ZnMgGeO$_4$ (space group Cm) was studied in DFT-r2SCAN, where its onset of strong absorption (10 per μm) equals 4.541 eV, its reflectance at 589 nm equals 9.794 %, its refractive index at 589 nm equals 1.911, its extinction coefficient at 589 nm equals 0.000, its refractive index at 193 nm equals 2.071 and its extinction coefficient at 193 nm equals 0.467.